Compound; Space group; Method; Remark; B/G; P-wave velocity VP [km s⁻¹]; Shear-wave speed cs [km s⁻¹]; Mean sound speed [km s⁻¹]; Debye temperature [K]; Lower limit of lattice thermal conductivity [W/m·K]
Rb2Sc2Bi2S; I4/mmm; r2SCAN+rVV10; metallic, and in good metals electrons carry most of the heat; 1.72; 3.25; 1.86; 2.07; 193; 0.38
Ni12SrB6; R-3m, No. 166; r2SCAN; metallic, and in good metals electrons carry most of the heat; 1.79; 6.64; 3.76; 4.18; 575; 1.7